{"compound": "MgCp2 adsorbed on Si0.5Ge0.5(100), with OH on each dimer's Si and H on its Ge, on alternate sides of the row", "system": "coverage 0.82 × 10¹⁴ cm⁻², molecular state", "method": "HSE06-D3//r2SCAN+rVV10", "remark": "not checked against measurements; one random arrangement of the alloy", "adsorption energy (negative if bound) [eV]": -0.92}
{"compound": "Al(CH₃)₃ adsorbed on Al/Cu-terminated θ-CuAl₂(101)", "method": "r2SCAN+rVV10//rev-vdW-DF2", "remark": "the same calculation in rev-vdW-DF2 missed its lab check; some starts fell apart, so it may be short-lived", "adsorption energy (negative if bound) [eV]": -1.08, "formation energy (against Al(s), CH4(g) and H2(g)) [eV]": 1.10}
{"compound": "RuF₅ on the CH₃-modified RuAl(100) slab (aluminum termination, initial CH₃ surface density 5.6 per nm²)", "system": "slab cell with a surface area of 1.07 nm²", "method": "optB88-vdW//rev-vdW-DF2", "remark": "the same calculation in rev-vdW-DF2 missed its lab check on clean surfaces; the layer rearranges into a higher form than its reference, and a lower one may exist", "adsorption energy (negative if bound) [eV]": -7.64}
{"compound": "clean monoclinic HfO₂(1̄11) substrate after Cr(CO)₆ adsorption", "system": "coverage 0.76 × 10¹⁴ cm⁻², molecular state", "method": "ωB97M-V//r2SCAN+rVV10", "remark": "not checked against measurements", "adsorption energy (negative if bound) [eV]": -1.36}
{"compound": "zinc adatom on zinc-precovered rhodium (111) (15.9 × 10¹⁴ preadsorbed atoms/cm²)", "system": "slab cell with a surface area of 1.01 nm²", "method": "r2SCAN+rVV10//rev-vdW-DF2", "remark": "the same calculation in rev-vdW-DF2 missed its lab check on clean surfaces; the slab's lower magnetic state isn't used", "adsorption energy (negative if bound) [eV]": -0.77, "change in adsorption energy from the clean surface (positive if weaker) [eV]": 1.36}
{"compound": "Mo((CH3)3CN)2(N(CH3)2)2 adsorbed on Si-terminated tetragonal MoSi2(112) precovered with 19.4 Mo per nm²", "system": "slab cell with a surface area of 1.65 nm²", "method": "rev-vdW-DF2", "remark": "this method missed its lab check on clean surfaces; an adsorbed state may be short-lived", "adsorption energy (negative if bound) [eV]": -6.08, "change in adsorption energy from the clean surface (positive if weaker) [eV]": -3.00}
{"compound": "AlCl₃ on Ni(111)", "method": "RPBE//rev-vdW-DF2", "remark": "the same calculation in rev-vdW-DF2 missed its lab check; some starts fell apart, so it may be short-lived", "adsorption energy (negative if bound) [eV]": -0.68, "formation energy (against Al(s), HCl(g) and H2(g)) [eV]": -3.57}
{"compound": "SiHCl3 adsorbed on Si-terminated CoSi2(111) precovered with 1.8 PF3 per nm²", "system": "1.12 nm² cell", "method": "RPBE//rev-vdW-DF2", "remark": "the same calculation in rev-vdW-DF2 missed its lab check on clean surfaces", "adsorption energy (negative if bound) [eV]": 0.23, "change in adsorption energy from the clean surface (positive if weaker) [eV]": 0.01}
{"compound": "SiHCl₃ on rutile-phase SnO₂(110) bearing 4.7 singly coordinated OH and 4.7 bridging OH per nm²", "system": "coverage 0.78 × 10¹⁴ cm⁻², molecular state", "method": "ωB97M-V//r2SCAN+rVV10", "remark": "not checked against measurements; depends on the slab's thickness", "adsorption energy (negative if bound) [eV]": -0.52}
{"compound": "W(CO)₆ on O-precovered W(110) (half monolayer, threefold hollows, 2×1 periodicity)", "system": "coverage 0.88 × 10¹⁴ cm⁻², molecular state", "method": "vdW-DF2", "remark": "not checked against measurements; at best metastable, as a reacted form is lower in r2SCAN+rVV10", "adsorption energy (negative if bound) [eV]": 0.36}
{"compound": "SiH3CH3 adsorbed on Ru/Si-terminated CsCl-type RuSi(110) precovered with 8.2 CH3 per nm²", "system": "slab cell with a surface area of 0.97 nm²", "method": "rev-vdW-DF2", "remark": "this method missed its lab check on clean surfaces; the surface itself rearranges; the layer rearranges into a higher form than its reference, and a lower one may exist", "adsorption energy (negative if bound) [eV]": -0.31}
{"compound": "BH₃ on B/Mo(321) at an B precoverage of 16.2 atoms/nm²", "system": "slab cell with a surface area of 1.11 nm²", "method": "optB88-vdW//rev-vdW-DF2", "remark": "the same calculation in rev-vdW-DF2 missed its lab check on clean surfaces; the search may have missed a lower arrangement of the layer", "adsorption energy (negative if bound) [eV]": -2.59, "change in adsorption energy from the clean surface (positive if weaker) [eV]": 0.05}
{"compound": "MoCl₅ on Si(111) whose top Si atoms each carry one Cl", "system": "coverage 0.87 × 10¹⁴ cm⁻², molecular state", "method": "RPBE-D3//r2SCAN+rVV10", "remark": "not checked against measurements; the gap nearly closes, so it's sensitive to the cell and method", "adsorption energy (negative if bound) [eV]": -0.34}
{"compound": "N₂H₄ on the TMM-covered Ru(0001) surface (2.0 TMM nm⁻²)", "system": "1.02 nm² cell, tmm: trimethylenemethane", "method": "RPBE//rev-vdW-DF2", "remark": "the same calculation in rev-vdW-DF2 missed its lab check on clean surfaces", "adsorption energy (negative if bound) [eV]": -0.27, "change in adsorption energy from the clean surface (positive if weaker) [eV]": 0.52}
{"compound": "H₂ on an initially clean (110) surface of In₀.₅Ga₀.₅As", "system": "coverage 0.69 × 10¹⁴ cm⁻², molecular state", "method": "rev-vdW-DF2//r2SCAN+rVV10", "remark": "the same calculation in r2SCAN+rVV10 missed its lab check; the alloy is an ordered stand-in", "adsorption energy (negative if bound) [eV]": -0.06}
{"compound": "atomic I adsorbed on Si-terminated TaSi2(10-12) precovered with 17.7 Ta per nm²", "system": "1.53 nm² cell", "method": "RPBE//rev-vdW-DF2", "remark": "the same calculation in rev-vdW-DF2 missed its lab check on clean surfaces; the surface itself rearranges; the layer has a lower arrangement that the search missed", "adsorption energy (negative if bound) [eV]": -3.77}